Task: estimate the r2SCAN+rVV10 result for monoclinic C20H14BN in P2_1.
Answer: b-axis hole mass m_h,b 5.7 m₀, m* of holes at 15° from the normal to (100) 6.8 m₀ and hole effective mass at 15 degrees from the crystallographic c direction 14 m₀

Q: What does DFT (r2SCAN) give for cubic Rh4BaAs12 in Im-3?
A: The shear modulus G is 70.8 GPa, the modulus of elasticity is 177 GPa, the Poisson's ratio is 0.25, the density is 7.49 g cm⁻³, the bulk modulus B is 118 GPa and the universal elastic anisotropy (A_U) is 0.03.

Q: What does DFT (r2SCAN) give for Ca2Ni4Ge3P in P-4m2?
A: The width of the hyperbolic region is 0.00 eV and the interband ε_2 averaged over 800–2500 nm is 37.

Task: estimate the DFT (r2SCAN) result for monoclinic silver metaphosphate in P2_1/c.
Answer: band gap pressure coefficient -23.5 meV/GPa, calculated change in band gap per unit volumetric strain 0.55 eV, calculated dE_g^dir/d ln V 0.89 eV and bulk modulus B 23.4 GPa